Computed values

BCT-ZnO, (100) facet, 11.0 Å thick layer / HSE06@PBE / electron affinity 4.50 eV [observed: ZnO (wurtzite, P63mc): electron affinity = 4.35 eV]
ordered CsCd0.5Hg0.5F3 (Fm-3m) / r²SCAN (remark: doubtful) / hole mass (harmonic mean over directions) 0.967 m_e